Computed values

SrW3 (space group P-3m1, #164) by DFT (r2SCAN) (remark: the magnetic order is undecided) => magnetic moment per atom 0.0 μB per atom
Mg3IrO6 (space group R-3, #148) by hybrid DFT (HSE06) => magnetic moment per atom 0.0 μB per atom
TiSn2As4 (space group I-4) by r²SCAN+rVV10 => magnetic moment per atom 0.0 μB per atom
Li3Te2 (space group P-3m1) by DFT (r2SCAN) => magnetic moment per atom 0.0 μB per atom
Tl4SnS3 (space group P4/ncc, #130) by r²SCAN+rVV10 => magnetic moment per atom 0.0 μB per atom
CuIrO2 (space group P63/mmc, #194) by DFT (r2SCAN) => magnetic moment per atom 0.0 μB per atom
YMgFe2 (space group P4/nmm, #129) by DFT (r2SCAN) => magnetic moment per atom 0.0 μB per atom
PtIr2O6 (space group P2/m) by DFT (r2SCAN) (remark: the magnetic order is undecided) => magnetic moment per atom 0.0 μB per atom
Ga3Al10O17 (space group Cm, #8) by DFT (r2SCAN) => magnetic moment per atom 0.0 μB per atom
MoRh6Pd (space group P-6m2, #187) by DFT (r2SCAN) => magnetic moment per atom 0.0 μB per atom
K8Ag2MoS8 (space group Cc, #9) by DFT (r2SCAN) => magnetic moment per atom 0.0 μB per atom
Fe4Ni2Pt (space group Cmmm, #65) by DFT (r2SCAN) => magnetic moment per atom 1.9 μB per atom